## indium oxyiodide (InOI) (#59), (001) facet
r2SCAN+rVV10 results
surface energy: 0.1 J/m2

## Ag2Si2O5 (#7)
r2SCAN results
formation energy: -2.0 eV/atom